Q: What does r2SCAN give for MgPdAu (P6₃/mmc, #194)?
A: The ρλ along the worst axis is 15.0 ×10⁻¹⁶ Ω m².

Q: What does r2SCAN give for PdAuAl (P-62m)?
A: The interband contribution to ε_2 at 0.5 eV is 19, the interband contribution to ε_2 at 0.75 eV is 15, the interband contribution to ε_2 at 1 eV is 18, the interband contribution to ε_2 at 1.25 eV is 25, the interband contribution to ε_2 at 1.5 eV is 32 and the interband contribution to ε_2 at 2 eV is 26.